Computed values

crystal; space group; functional; result
Y2Ir7B3; P6/mmm; r²SCAN; density of states at the Fermi level 0.47 per eV per atom
Ir2Ge5; C2/c; r²SCAN; DOS at the Fermi level (SOC included) 0.31 per eV per atom
K4OIBr; I4mm; r²SCAN+rVV10; "electron DOS mass mde 0.39 m_0; NC (300 K) 6.2e+18 per cm³; ΔE to next CB 1.28 eV; hole eff. mass 2.0 m_0; valence band DOS mass 6.5 m_0; effective DOS Nv (T = 300 K) 4.1e+20 per cm³"
Ca6AgZn; I4/mmm; r²SCAN; "average partial charge on calcium by Bader partitioning 0.68 e; average partial charge on silver by Bader partitioning -2.05 e; average partial charge on zinc by Bader partitioning -2.00 e"
Ti2Ni2CuAl5; P4/mbm; r²SCAN; formation enthalpy -0.45 eV atom⁻¹
Mg6AuSn2; Immm; r²SCAN; average interband ε₂ between 800 and 2500 nm 21
Co4PdPt3; C2/m; r²SCAN; net magnetization 1.18 μ_B/atom
Ag3PbCl8; Cm; HSE; calculated VBM–CBM gap 0.00 eV
LaYRu; P-62m; r²SCAN; average volume per atom 25.6 Å^3/atom
HoMnTeO6; C2/c; r²SCAN+U; "first-neighbor distance r(Te–O) 1.89 Å; first-neighbor distance r(Mn–O) 1.94 Å; first-neighbor distance r(Ho–O) 2.24 Å"
KSrFeAmO6; F-43m; HSE; "largest sphere-integrated Fe moment magnitude 3.84 μB; largest sphere-integrated Am moment magnitude 3.66 μB; largest sphere-integrated O moment magnitude 0.12 μB"
SrNpN3; C2/m; r²SCAN; calculated VBM–CBM gap 0.38 eV
EuPSe3; P21/c; r²SCAN+rVV10; formation enthalpy -1.11 eV atom⁻¹
SrMgAu4Zn2; R-3m; r²SCAN; "wavelength of the reflectance dip 470 nm; reflectivity at the dip wavelength 57 %"
NiRuPt14; Amm2; r²SCAN; "mean atoms-in-molecules (AIM) basin volume for Ni 10.1 Å3; mean atoms-in-molecules (AIM) basin volume for Ru 13.4 Å3; mean atoms-in-molecules (AIM) basin volume for Pt 15.5 Å3"
CaHf2Zr3N6; C2/m; r²SCAN; "first-neighbor distance r(Hf–N) 2.22 Å; first-neighbor distance r(Zr–N) 2.24 Å; first-neighbor distance r(Ca–N) 2.37 Å"
PdSO4; P42/m; HSE; calculated VBM–CBM gap 3.59 eV
PbSn(PO4)2; P21/c; r²SCAN; "first-neighbor distance r(P–O) 1.50 Å; first-neighbor distance r(Sn–O) 2.02 Å; first-neighbor distance r(Pb–O) 2.29 Å"
La4Ru2Au; Cc; r²SCAN; "La-5d N(EF) per eV per La atom 0.66; La-4f N(EF) per eV per La atom 0.060; Ru-4d N(EF) per eV per Ru atom 0.26; Au-5d N(EF) per eV per Au atom 0.044"
TlMnIBr2; P21/m; r²SCAN+U+rVV10; "hole eff. mass (2° from c) 0.56 m_0; m*h,b 2.4 m_0; m* of holes at 2° from the normal to (100) 13 m_0"
C12H15Cl3NO5P; P21; HSE; "calculated min. direct gap 5.23 eV; calculated band gap including spin-orbit coupling 5.20 eV"
AgCN4H4; P-1; r²SCAN+rVV10; energy spacing of the two uppermost valence bands 0.33 eV
Y3IrAg; Fmmm; r²SCAN; "Y 4d orbital occupancy per atom 2.1; occupied Y 4d band centre relative to EF -1.95 eV; Ir 5d orbital occupancy per atom 8.0; occupied Ir 5d band centre relative to EF -2.94 eV; Ag 4d orbital occupancy per atom 9.7; occupied Ag 4d band centre relative to EF -5.00 eV"
KPaO2S; P4mm; r²SCAN; average volume per atom 20.2 Å^3/atom
Na4BiIn3O8; R-3m; r²SCAN; "ab-plane effective electron mass 0.51 m_0; electron mass parallel to the c-axis 0.63 m_0"
V6CrAl; Pm-3; r²SCAN; "unscreened plasma frequency 2.71 eV; rms electron group velocity at EF 2.11 ×10⁵ m/s; electrical resistivity times electron MFP 15.4 ×10⁻¹⁶ Ω m²; transport spin polarization Pt 0.0 %"
C26H18I2N2Pd; P-1; r²SCAN+rVV10; electron effective mass 4.10 m_0
DyCuSn; P63/mmc; r²SCAN; average volume per atom 21.6 Å^3/atom
hcp Tb; P63/mmc; r²SCAN; ρλ product along the least favorable axis 17.5 ×10⁻¹⁶ Ω m²
Y3MgAg2; P4/mmm; r²SCAN; average volume per atom 25.1 Å^3/atom
Fr3MoS4; Pmmn; r²SCAN+rVV10; "Mo 4d orbital occupancy per atom 4.9; S 3p orbital occupancy per atom 4.8; occupied S 3p band centre relative to EF -3.39 eV"
M'-GdTaO4; -; r²SCAN; splitting between the top valence band and the next same-spin band 0.07 eV